Calculated properties

[DFT (PBEsol)] Cu2CdSnS4 (#164), P = 5 GPa: unit cell dimension a = 3.695 Å, c-axis lattice parameter = 14.06 Å, density ρ = 4.860 g/cc, mean nearest-neighbour (NN) spacing = 2.194 Å, average distance from the S site to the atoms in its nearest-neighbour shell = 2.068 Å; vs experiment: Cu2CdSnS4 (tetragonal, I-42m) at ambient pressure: density 4.77 g/cm³ (X-ray density)
[GFN1-xTB (tight binding)] In2Ga3P5 (#160), biaxial ε_∥ = -1.5%, (0001) plane: atomic volume = 23.2 Å^3/atom
[PBE+U] CaCuVF6 (#163): ΔE_f = -3.08 eV per atom
[DFT (LDA)] PbSnSSe (#123): lowest q = 0 optical phonon frequency ν_opt (minus sign if imaginary) = -94.21 cm^-1
[DFT (r2SCAN)] tetragonal AgI (P4/nmm) (remark: doubtful: it includes the strain energy of another functional's geometry): ΔE relative to P63mc = 9.75 meV per atom
[DFT (PBE)] MnCd3 (#123), [100], [001] shear strain component = +2.25%: DOS within ~0.4 eV of E_F = 0.520 states/eV per atom, largest local magnetic moment (spin contribution) = 3.691 μ_B, E_strained − E_unstrained = 1.057 meV per atom, shear stress σ_s = 0.749 GPa
[PET-MAD-S 1.6 (machine-learned potential)] In3GaSb4 (#160): Hill-averaged shear modulus G_H = 23.00 GPa, Hill-averaged Young's modulus = 58.77 GPa, c11 = 78.11 GPa, c12 = 28.10 GPa, c13 = 24.54 GPa, c33 = 86.26 GPa
[DFT (PBEsol)] In2Al2PBi3 (#25): unit cell dimension a = 4.468 Å, cell length b = 8.895 Å, c-axis lattice parameter = 6.298 Å, density ρ = 6.247 g/cc, mean nearest-neighbour (NN) spacing = 2.619 Å